Simulation summary

Crystal  Space group  System  Theory  Remark  Result
(100) V₇Co surface  I4/mmm  4.1 Å film  HSE06  -  calculated VBM–CBM gap 0.00 eV
CuAu-type NbIr  -  Ni(Nb) center, 1 in 16  r2SCAN+rVV10  doubtful  ΔE_sub 0.47 eV
NiSi  Pmmn  Sb(Si) center, 1 in 16  PBEsol  -  near-Fermi-level density of states (DOS, window half-width ≈ 0.4 eV) 0.346 states/eV per atom
Sr₂ZnGa₄Ge₃  P4̄m2  V(Ga)[0] center (site 3 of 3), 30-atom cell  r²SCAN  -  near-Fermi-level density of states (DOS, window half-width ≈ 0.4 eV) 0.267 states/eV per atom
Hf₂Se  -  thin (0001)-oriented layer, about 12 Å thick, with Ti for the outermost Hf  PBEsol  -  near-Fermi-level density of states (DOS, window half-width ≈ 0.2 eV) 0.798 states/eV per atom; spin polarization near the Fermi level -21.09 %; maximum site-projected spin moment 0.643 Bohr magnetons
(100) Pd₄AuSn surface  C2/m  12.5 Å film  r2SCAN+SOC  doubtful: it includes the strain energy of another functional's geometry  specific surface energy 1.48 J/m²
Co2Ni  I4/mmm  (110) surface, 5.2 Å film  PBEsol  -  net spin moment 1.46 μB/atom
(001) CuPtSb surface  Cmce  9.7 Å film  LDA  -  near-Fermi-level density of states (DOS, window half-width ≈ 0.2 eV) 0.492 states/eV per atom
Ru₄Bi₇Pb  Cm  -  PET-MAD-S 1.6 (machine-learned potential)  -  Debye temperature derived from elastic moduli 250.2 K
BaScTe₃  C2/m  -  HISS+SOC  -  calculated smallest valence-to-conduction band gap at the same k-point 1.848 eV; hole effective mass mh* harmonically averaged over directions 0.939 m₀
ScPdIn₅  P4/mmm  V(Sc)[0] center, 28-atom cell  PBEsol  -  near-Fermi-level density of states (DOS, window half-width ≈ 0.4 eV) 0.364 states/eV per atom
(110) Y₂ZrSb₃ surface  I4/mmm  12.0 Å film  LDA  -  workfunction 3.88 eV